First-principles data

Crystal & Space group & System & Theory & Remark & Conduction band minimum below the vacuum level [eV] \\
\hline
indium aluminum arsenide (In$_{5}$AlAs$_{6}$) & P31m, no. 157 & (10$\bar{1}$0) surface, 12.7 Å film & DFT (LDA) & - & 4.4 \\
Sr$_{2}$ScSbO$_{6}$ & - & (010) film, about 11 Å thick & DFT-PBEsol & - & 3.8 \\
ordered NaCl$_{0.8}$Br$_{0.2}$ & C2/m, no. 12 & (010) surface, 4.0 Å film & DFT-PBEsol & - & 2.0 \\
magnesium sesquicarbide & C2/m, no. 12 & (100) surface, 4.7 Å film & DFT-PBEsol & - & 2.9 \\
ordered LaAs$_{0.5}$Sb$_{0.5}$ & P6$_{3}$/mmc, no. 194 & (11$\bar{2}$0) surface, 4.4 Å film & DFT-PBEsol & - & 2.8 \\
strontium copper tantalum sulfide (SrCuTaS$_{4}$) & P2$_{1}$/m, no. 11 & (100) surface, 11.1 Å film & DFT (r2SCAN) & - & 5.1 \\
lithium copper oxide (Li$_{5}$CuO$_{4}$) & - & (100) film, about 10 Å thick (on the ordered crystal's own axes), with Na for the outermost Li & rev-vdW-DF2 & - & 1.4 \\
YTaN$_{2}$O & Pmc2$_{1}$, no. 26 & (010) surface, 18.4 Å film & AM05 & - & 2.7 \\
platinum gallium sulfide (PtGaS) & P2$_{1}$, no. 4 & (100) surface, 11.0 Å film & hybrid DFT (HSE06) & - & 4.9 \\
Cu$_{2}$CdSiS$_{3}$Se & Cm, no. 8 & (010) surface, 3.9 Å film & r2SCAN+D3(BJ)-ATM & - & 3.9 \\
rubidium lithium aluminum fluoride (Rb$_{2}$LiAlF$_{6}$) & P$\bar{3}$m1, no. 164 & (11$\bar{2}$0) surface, 8.8 Å film & r2SCAN+SOC & - & 1.2 \\
In$_{4}$AlP$_{4}$Sb & I$\bar{4}$m2, no. 119 & (100) surface, 8.4 Å film & HSEsol+SOC & doubtful: this k-mesh is coarse for a metal & 3.9 \\
sodium lithium antimonide (NaLi$_{2}$Sb) & Fm$\bar{3}$m, no. 225 & (110) surface, 7.2 Å film & DFT-PBEsol & - & 3.5 \\
AlBAs$_{2}$ & R3m, no. 160 & (11$\bar{2}$0) surface, 3.7 Å film & DFT (LDA) & - & 4.6 \\
LaSO & Cmce & (110) surface, 8.0 Å film & HSE06@PBE & - & 1.4 \\
cadmium mercury sulfide (CdHg$_{2}$S$_{3}$) & Cc, no. 9 & (010) surface, 12.4 Å film & hybrid DFT (HSE06) & - & 4.6 \\
Bi$_{2}$Se$_{2}$Te & R3m, no. 160 & sheet, 3 layers & r2SCAN+rVV10 & doubtful & 4.5 \\
magnesium scandium tin oxide (MgSc$_{2}$SnO$_{6}$) & - & (10-10) film, about 9 Å thick (on the ordered crystal's own axes) & DFT-PBEsol & - & 4.0 \\
manganese gallate & C2/m, no. 12 & (110) surface, 8.6 Å film & N12 & not the ground state & 3.7 \\
KClF$_{6}$ & R$\bar{3}$, no. 148 & (11$\bar{2}$0) surface, 3.7 Å film & DFT (r2SCAN) & - & 5.4 \\
yttrium scandium gallium nitride (Y$_{2}$Sc$_{3}$GaN$_{6}$) & C2/m, no. 12 & (100) surface, 6.9 Å film & HISS & - & 1.4 \\
potassium lithium hafnium selenide (K$_{2}$Li$_{2}$HfSe$_{4}$) & C2/m, no. 12 & (010) surface, 8.0 Å film & hybrid DFT (HSE06) & - & 2.3 \\
BeAs2 & P21/c & (100) surface, 8.4 Å film & hybrid DFT (HSE06) & - & 3.7 \\
YHSe$_{2}$ & - & neutral Se vacancy (V$_{Se}$) (3-fold site) in a sheet, 32-atom cell & hybrid DFT (HSE06) & doubtful & 3.9 \\
InBNP & Cm, no. 8 & (010) surface, 6.0 Å film & DFT-PBEsol & - & 4.0 \\
indium aluminum phosphide (In$_{2}$AlP$_{3}$) & Cm, no. 8 & (010) surface, 12.2 Å film & hybrid DFT (HSE06) & - & 4.0 \\
ordered Ba$_{0.5}$Ca$_{0.5}$S & P6$_{3}$/mmc, no. 194 & (11$\bar{2}$0) surface, 6.2 Å film & hybrid DFT (HSE06) & - & 1.6 \\
Ga4NP2As & Cm & (010) surface, 7.4 Å film & DFT (LDA) & - & 4.2 \\
lithium barium indium chloride (LiBaInCl$_{6}$) & P312, no. 149 & (11$\bar{2}$0) surface, 9.9 Å film & hybrid DFT (HSE06) & - & 3.6 \\
BaAuSbSe$_{3}$ & P2$_{1}$/m, no. 11 & (010) surface, 8.1 Å film & rev-vdW-DF2 & - & 4.0 \\
Ge2PtS2Te2 & - & sheet & r2SCAN+D3(BJ)-ATM & - & 5.0 \\
Li2ZnGeO4 & Pmn21 & (110) surface, 8.2 Å film & DFT (r2SCAN) & - & 2.5 \\